First-principles data

We ran r2SCAN+rVV10 on a freestanding ZrO2 membrane with (100) faces and 7 cation layers, derived from the polar oIII polymorph (Pca2_1) (without surface passivation, polar axis along [001]) (remark: not checked against measurements) and found that its polar displacement at the film center normalized to the bulk value (along the bulk polar direction) is 84 %, its mid-film cation–anion polar displacement (in-plane magnitude) is 0.242 Å and its absolute out-of-plane polar displacement of the cations with respect to the anions at mid-film is 0.000 Å.
We ran r2SCAN+rVV10 on a freestanding HfO2 membrane with (100) faces and 6 cation layers, derived from the polar oIII polymorph (Pca2_1) (P ∥ c, 1 HF(ads) per face, 25 Å² cell) (remark: not checked against measurements) and found that its polar displacement at the film center normalized to the bulk value (along the bulk polar direction) is 95 %, its mid-film cation–anion polar displacement (in-plane magnitude) is 0.273 Å and its absolute out-of-plane polar displacement of the cations with respect to the anions at mid-film is 0.000 Å.
When a freestanding (0001)-oriented film of wurtzite AlN (P63mc, 4 cation layers thick) (2×2 surface unit cell, area 33 Å², 3 F⁻ added to the positively charged face and an equal number of H⁺ to the negatively charged face) is calculated with r2SCAN+rVV10 (remark: not checked against measurements), the polar displacement at the film center normalized to the bulk value (along the bulk polar direction) is 104 %, the mid-film cation–anion polar displacement (in-plane magnitude) is 0.002 Å and the u_cation − u_anion at the slab center, projected on the normal pointing to the positive face is 0.611 Å.
When a freestanding Hf0.5Zr0.5O2 membrane with (111) faces and 5 cation layers, derived from the polar oIII polymorph (Pca2_1) (polar axis c, Hf and Zr in alternate planes, with 1 × (O²⁻ added on the positive face and O²⁻ taken off on the negative face) per 45 Å² cell) is calculated with r2SCAN+rVV10 (remark: not checked against measurements; it may have no barrier to the lower form; only metastable), the polar displacement at the film center normalized to the bulk value (along the bulk polar direction) is 127 %, the mid-film cation–anion polar displacement (in-plane magnitude) is 0.251 Å and the u_cation − u_anion at the slab center, projected on the normal pointing to the positive face is 0.285 Å.
We ran r2SCAN+rVV10 on a free-standing (10-10) film of 6 cation layers cut from wurtzite (P63mc) ZnO (2×1 cell, with 1 × (O added as a peroxide) on each face per 34 Å² cell) (remark: not checked against measurements) and found that its polar displacement at the film center normalized to the bulk value (along the bulk polar direction) is 100 %, its mid-film cation–anion polar displacement (in-plane magnitude) is 0.626 Å and its absolute out-of-plane polar displacement of the cations with respect to the anions at mid-film is 0.000 Å.
When a free-standing (10-10) film of 6 cation layers cut from wurtzite (P63mc) GaN (2×1 cell, with 3 H2O taken up on each face per 33 Å² cell) is calculated with r2SCAN+rVV10 (remark: not checked against measurements), the polar displacement at the film center normalized to the bulk value (along the bulk polar direction) is 100 %, the mid-film cation–anion polar displacement (in-plane magnitude) is 0.640 Å and the absolute out-of-plane polar displacement of the cations with respect to the anions at mid-film is 0.000 Å.